Relaxed structures from a DFT study of Sb on Ge's site next to a vacancy of Ge in GeO2 (P42/mnm)

They can include metastable forms, forms that only their symmetry keeps from distorting, and reference structures, such as a clean host or a free molecule. Many lattices were held, and may come from another functional. Learned potentials proposed many of the starting structures, and made any amorphous part.

A supercell with the defect (46 Ge, 96 O and 1 Sb atoms, charge -2, net moment 1 μB), relaxed in HSE06:
143
Lattice="0 8.8233 8.6103 8.8233 0 -8.6103 0 8.8233 -8.6103" pbc="T T T"
Sb 8.817 8.824 -17.042
O 7.396 7.39 -14.366
Ge 6.651 6.634 -12.953
O 7.797 9.649 -12.796
O 7.468 7.476 -11.487
Ge 4.405 8.819 -11.488
O 5.771 10.176 -11.493
O 7.449 11.924 -11.479
Ge 8.819 13.248 -11.483
O 7.978 5.275 -10.053
Ge 6.62 6.622 -10.069
O 5.274 7.979 -10.058
O 7.992 9.662 -10.066
Ge 6.652 11.009 -10.054
O 5.266 12.37 -10.054
O 3.567 9.687 -10.049
O 7.968 14.094 -10.041
O 7.437 3.109 -8.636
Ge 8.814 4.421 -8.609
O 5.764 5.767 -8.626
O 3.106 7.448 -8.639
O 7.471 7.47 -8.621
Ge 4.42 8.817 -8.613
O 1.399 10.22 -8.594
O 5.781 10.164 -8.622
O 3.07 11.888 -8.592
O 7.484 11.87 -8.618
Ge 4.422 13.218 -8.605
O 5.754 14.571 -8.596
O 7.423 16.244 -8.594
O 7.859 0.957 -7.153
Ge 6.609 2.206 -7.181
O 5.259 3.575 -7.175
O 3.557 5.268 -7.19
O 7.961 5.28 -7.173
Ge 2.199 6.627 -7.168
Ge 6.617 6.62 -7.184
O 0.955 7.876 -7.158
O 5.284 7.968 -7.18
O 3.587 9.676 -7.182
O 7.974 9.675 -7.181
Ge 6.619 11.028 -7.177
O 5.278 12.364 -7.188
O 7.972 14.049 -7.185
Ge 2.216 11.044 -7.11
Ge 6.594 15.415 -7.116
O 5.7 1.411 -5.73
O 3.057 3.062 -5.741
O 7.447 3.098 -5.723
Ge 4.384 4.441 -5.74
Ge 8.82 4.408 -5.737
O 1.393 5.711 -5.732
O 5.762 5.771 -5.742
O 3.117 7.431 -5.732
O 7.477 7.476 -5.745
Ge 4.396 8.806 -5.74
O 5.771 10.166 -5.741
O 1.4 10.261 -5.734
O 3.121 11.937 -5.729
O 7.48 11.875 -5.741
Ge 4.411 13.232 -5.739
O 5.702 14.519 -5.729
Ge 6.571 2.278 -4.318
O 5.244 3.585 -4.3
O 3.551 5.273 -4.296
O 7.964 5.29 -4.304
Ge 6.62 6.628 -4.306
Ge 2.151 6.676 -4.299
O 5.292 7.971 -4.302
O 3.583 9.665 -4.295
O 7.974 9.674 -4.306
Ge 2.194 11.005 -4.335
Ge 6.616 11.032 -4.309
O 0.846 12.414 -4.295
O 5.272 12.37 -4.291
O 3.546 14.095 -4.291
O 7.983 14.06 -4.295
Ge 2.211 15.439 -4.307
O 5.238 16.799 -4.303
O 0.911 7.925 -4.225
O 3.06 3.065 -2.868
Ge 0.016 4.409 -2.869
Ge 4.395 4.431 -2.865
O 5.76 5.765 -2.867
O 7.471 7.47 -2.857
Ge 0.088 8.745 -2.93
Ge 4.414 8.809 -2.868
O 1.337 10.189 -2.881
O 5.767 10.172 -2.87
O 3.055 11.877 -2.886
O 7.476 11.88 -2.87
Ge 4.413 13.238 -2.884
O 1.348 14.596 -2.869
O 5.771 14.594 -2.89
O 3.055 16.299 -2.87
O 1.388 5.71 -2.84
O 3.117 7.434 -2.838
O 7.957 9.688 -1.45
Ge 2.2 11.029 -1.456
O 0.862 16.785 -1.452
Ge 2.23 2.23 -1.427
O 0.851 3.546 -1.424
O 3.565 5.256 -1.418
Ge 2.214 6.609 -1.431
Ge 6.595 6.595 -1.428
O 0.874 7.955 -1.413
O 5.278 7.974 -1.424
O 3.544 9.668 -1.444
Ge 6.602 11.046 -1.443
O 0.845 12.376 -1.446
O 5.259 12.391 -1.449
O 3.565 14.084 -1.449
Ge 2.219 15.429 -1.434
O 1.352 5.763 0.004
O 3.063 7.469 0.003
Ge 0 8.825 -0.019
Ge 4.402 8.832 0
O 1.354 10.179 -0.009
O 5.709 10.212 -0.029
O 3.06 11.884 -0.015
Ge 0.011 13.229 -0.001
Ge 4.413 13.237 -0.006
O 1.38 14.544 -0.026
O 0.846 3.589 1.43
O 3.553 5.266 1.424
Ge 2.214 6.613 1.435
O 0.855 7.971 1.429
O 5.235 7.98 1.429
O 3.539 9.684 1.434
Ge 2.207 11.031 1.427
O 0.862 12.363 1.432
O 1.348 5.772 2.871
O 3.054 7.478 2.871
Ge 0.004 8.822 2.863
Ge 4.424 8.838 2.87
O 1.351 10.171 2.867
Ge 0.019 13.252 2.871
O 0.854 7.971 4.305
O 3.54 9.684 4.311
Ge 2.198 11.028 4.305
O 0.855 12.355 4.309
Ge 0 8.824 5.74
O 1.356 10.176 5.755
